Crystal & Case & Method & Remark & log10 k$_{fwd}$ (s⁻¹) at 200 °C & log10 k$_{fwd}$ (s⁻¹) at 300 °C & log10 k$_{fwd}$ (s⁻¹) at 400 °C \\
\hline
reaction RuCp2* → Ru(Cp)* + (Cp)* on Ru(0001) precovered with 10.1 O per nm² & supercell area of 1.59 nm² & harmonic transition-state theory on rev-vdW-DF2 & this method missed its lab check on clean surfaces' barriers; includes a transfer of charge that depends on the cell, and is probably overstated; DFT didn't follow the whole path; may be too fast, as any rise to the separated fragments isn't counted & -8.2 & -4.5 & -1.9 \\